Computed values

| Crystal | Space group | System | Method | net spin moment [μ_B/atom] |
|---|---|---|---|---|
| rhombohedral OsCl2F6 | R-3, no. 148 | - | r2SCAN+D3(BJ) | 0.22 |
| tetragonal Ni4Cu3Co | P4/mmm, no. 123 | with the lattice vectors of CoPt3Ni4 | DFT (PBEsol) | 0.46 |
| monoclinic ordered CrTa0.5Nb0.5C2 | P2/m, no. 10 | - | DFT (r2SCAN) | 0.57 |
| orthorhombic Rh5CrV2 | Imm2, no. 44 | - | DFT (PBEsol) | 0.04 |